LAK on r2SCAN geometries gives a Ga atom (neighbours O at 1.79, 1.82 and 1.82 Å; nearest metal Ga at 3.27 Å; 1.83 Å from the defect) at an O vacancy (charge +1; the missing O was bonded to 2 Ga and 1 Zn; nearest metals Ga at 1.7 Å, Ga at 1.8 Å, Zn at 3.3 Å, Ga at 3.9 Å and In at 3.9 Å) in amorphous InGaZnO4 of low density (5.24 g/cm³) (remark: a learned potential made the glass; this form is never the stable one in HSE06) a net s spin on the atom (in its PAW sphere) of 0.015 electrons, a net p spin on the atom (in its PAW sphere) of 0.029 electrons and a net d spin on the atom (in its PAW sphere) of 0.011 electrons.
HSE06 on r2SCAN geometries predicts that a Ga atom (neighbours O at 1.84, 1.85, 1.89 and 1.92 Å; nearest metal Zn at 3.03 Å; 4.39 Å from the defect) at an O vacancy (charge +1; the missing O was bonded to 1 In and 2 Ga; nearest metals Ga at 1.8 Å, Ga at 2.0 Å, In at 2.3 Å, Ga at 3.4 Å and Zn at 3.6 Å) in amorphous In-Ga-Zn oxide (In:Ga:Zn = 2:3:1) (remark: a learned potential made the glass; this form is never the stable one in HSE06) has a net s spin on the atom (in its PAW sphere) of 0.004 electrons, a net p spin on the atom (in its PAW sphere) of 0.003 electrons and a net d spin on the atom (in its PAW sphere) of 0.001 electrons.
LAK on r2SCAN geometries gives a Ga atom (neighbours O at 1.82, 1.91 and 1.92 Å; nearest metal Ga at 2.84 Å; 2.06 Å from the defect) with the most spin in its sphere at interstitial H (charge 0; as a hydroxyl; nearest metals Ga at 2.1 Å, Ga at 2.4 Å, Ga at 2.6 Å, Ga at 2.9 Å and Ga at 3.4 Å) in glassy Ga2O3 (remark: a learned potential made the glass; this form is never the stable one in HSE06) a net s spin on the atom (in its PAW sphere) of 0.147 electrons, a net p spin on the atom (in its PAW sphere) of 0.123 electrons and a net d spin on the atom (in its PAW sphere) of 0.014 electrons.
HSE06 on r2SCAN geometries predicts that a Ga atom (neighbours O at 1.80, 1.83, 1.98 and 2.23 Å; nearest metal Zn at 2.62 Å; 1.98 Å from the defect) at an O vacancy (charge +1; the missing O was bonded to 1 Ga and 2 Zn; nearest metals Zn at 1.6 Å, Ga at 2.0 Å, Zn at 2.2 Å, Ga at 3.2 Å and In at 3.6 Å) in In-Ga-Zn oxide (amorphous, 1:4:1 metal atomic ratio) (remark: a learned potential made the glass; this form is never the stable one in HSE06) has a net s spin on the atom (in its PAW sphere) of 0.048 electrons, a net p spin on the atom (in its PAW sphere) of 0.080 electrons and a net d spin on the atom (in its PAW sphere) of 0.016 electrons.